Simulation summary

Compound & System & Method & Remark & Quadrupole coupling C_Q of ¹⁷O [MHz] & Field-gradient asymmetry η \\
\hline
amorphous InGaZnO$_{4}$ & O atom (bonded to 2 In, 1 Ga and 1 Zn; 3.47 Å from the defect) at interstitial H (charge +1; as a hydroxyl; nearest metals Ga at 2.4 Å, Ga at 2.7 Å, Zn at 2.7 Å, Ga at 2.8 Å and Ga at 3.2 Å) & r2SCAN & such values missed their lab check; a learned potential made the glass; includes a lasting rearrangement of the glass; the sign means little, as η is near 1 & 4.09 & 0.93 \\